amorphous SiO2 with a surface OH density of 4.1 nm⁻², band of the C-C stretch of CH bonded to two C and Ru (the lower in wavenumber of 2 such; one mode per cell) at the reacting site before the step O-H* + O-Ru(C5H5)* → (O)2Ru* + CpH (earlier: RuCp2 binds at O-H and loses Cp as CpH), supercell cross-section 1.5 nm²
functional: rev-vdW-DF2
remark: such values missed their lab check in r2SCAN+rVV10; one small patch, and a learned potential made the glass
harmonic normal-mode frequency: 1095 cm-1